Computed values

PBEsol predicts that CsMn2P2 (space group I4/mmm) has a calculated bandgap energy of 0.0 eV.